trigonal Zr3S5Te in P3m1; HSE06+D3(BJ); mean density of states in a window of roughly ±0.2 eV centred on E_F: 0.159 states/eV per atom; shear modulus (VRH average): 29.39 GPa; E_Hill: 71.76 GPa; elastic modulus C11: 127.0 GPa; elastic modulus C12: 24.60 GPa; elastic modulus C13: 13.80 GPa
rhombohedral VB2 in R-3m; DFT (PBEsol); mean density of states in a window of roughly ±0.2 eV centred on E_F: 0.189 states/eV per atom